HfRhIrIn (I-4m2, #119) | r2SCAN | field gradient Vzz (In): 0.61 ×10²¹ V/m² | field gradient's asymmetry (In): 0.00 | quadrupole coupling size (In): 11.4 MHz | highest NQR line (In): 1.90 MHz
NiRhZnIn (Pmmm, #47) | r2SCAN | field gradient Vzz (Zn): 3.12 ×10²¹ V/m² | field gradient's asymmetry (Zn): 0.20 | quadrupole coupling size (Zn): 9.22 MHz | highest NQR line (Zn): 2.74 MHz | field gradient Vzz (In): 5.11 ×10²¹ V/m² | field gradient's asymmetry (In): 0.09
KNaThCl<sub>6</sub> (P-31c, #163) | r2SCAN+rVV10 | field gradient Vzz (Cl): 2.66 ×10²¹ V/m² | field gradient's asymmetry (Cl): 0.72 | quadrupole coupling size (Cl): 5.25 MHz | highest NQR line (Cl): 2.84 MHz
BaRhZnIn<sub>2</sub> (P4/mmm, #123) | r2SCAN | field gradient Vzz (Zn): -12.0 ×10²¹ V/m² | field gradient's asymmetry (Zn): 0.00 | quadrupole coupling size (Zn): 35.5 MHz | highest NQR line (Zn): 10.7 MHz | field gradient Vzz (In): -29.2 ×10²¹ V/m² | field gradient's asymmetry (In): 0.05
Y<sub>2</sub>Cr<sub>3</sub>O<sub>12</sub> (yttrium chromate(VI)) (Fddd, #70) | r2SCAN | field gradient Vzz (Y): 5.18 ×10²¹ V/m² | field gradient's asymmetry (Y): 0.30
Hf<sub>6</sub>NiSi<sub>2</sub> (P-62m, #189) | r2SCAN | field gradient Vzz (Ni): 9.44 ×10²¹ V/m² | field gradient's asymmetry (Ni): 0.00 | quadrupole coupling size (Ni): 37.0 MHz | highest NQR line (Ni): 18.5 MHz | field gradient Vzz (Si): 2.23 ×10²¹ V/m² | field gradient's asymmetry (Si): 0.00
MgNi<sub>3</sub>F<sub>8</sub> (R-3m, #166) | r2SCAN+U+rVV10 | field gradient Vzz (Mg): 1.37 ×10²¹ V/m² | field gradient's asymmetry (Mg): 0.00 | quadrupole coupling size (Mg): 6.58 MHz | highest NQR line (Mg): 1.97 MHz | field gradient Vzz (Ni): 0.39 ×10²¹ V/m² | field gradient's asymmetry (Ni): 0.35
TaNbGe (Pnma) | r2SCAN | field gradient Vzz (Ta): -13.4 ×10²¹ V/m² | field gradient's asymmetry (Ta): 0.67 | quadrupole coupling size (Ta): 1023 MHz | highest NQR line (Ta): 209 MHz | field gradient Vzz (Nb): 3.47 ×10²¹ V/m² | field gradient's asymmetry (Nb): 0.84
zinc chloroborate boracite | r2SCAN | field gradient Vzz (Zn): 7.89 ×10²¹ V/m² | field gradient's asymmetry (Zn): 0.13 | quadrupole coupling size (Zn): 23.3 MHz | highest NQR line (Zn): 6.96 MHz | field gradient Vzz (Cl): -2.59 ×10²¹ V/m² | field gradient's asymmetry (Cl): 0.00
Na<sub>2</sub>LiMnAs<sub>2</sub> (Ibam, #72) | r2SCAN | field gradient Vzz (Na): -0.31 ×10²¹ V/m² | field gradient's asymmetry (Na): 0.09 | quadrupole coupling size (Na): 0.776 MHz | highest NQR line (Na): 0.389 MHz | field gradient Vzz (Li): 0.05 ×10²¹ V/m² | field gradient's asymmetry (Li): 0.68
V2C (Pbcn) | r2SCAN | field gradient Vzz (V): -5.04 ×10²¹ V/m² | field gradient's asymmetry (V): 0.67 | quadrupole coupling size (V): 6.34 MHz | highest NQR line (V): 1.29 MHz | field gradient Vzz (C): -0.30 ×10²¹ V/m² | field gradient's asymmetry (C): 0.52
Sc(BH4)3 (Fm-3c) | r2SCAN | field gradient Vzz (Sc): 0.00 ×10²¹ V/m² | field gradient Vzz (B): 0.033 ×10²¹ V/m² | field gradient's asymmetry (B): 0.00 | quadrupole coupling size (B): 0.032 MHz | highest NQR line (B): 0.016 MHz | field gradient Vzz (H): 1.72 ×10²¹ V/m²